rhombohedral FrO8S2Tl (R-3)
functional: DFT-r2SCAN
O 2p PDOS per atom integrated over occupied states: 4.9
centre of gravity of the occupied O 2p states with respect to the top of the valence band: -2.59 eV

orthorhombic Ag3Ba3InTe6 (Cmc21)
functional: r2SCAN+rVV10
In 5p PDOS per atom integrated over occupied states: 1.8
Te 5s PDOS per atom integrated over occupied states: 1.8
centre of gravity of the occupied Te 5s states with respect to the top of the valence band: -10.66 eV
Te 5p PDOS per atom integrated over occupied states: 5.0
centre of gravity of the occupied Te 5p states with respect to the top of the valence band: -2.04 eV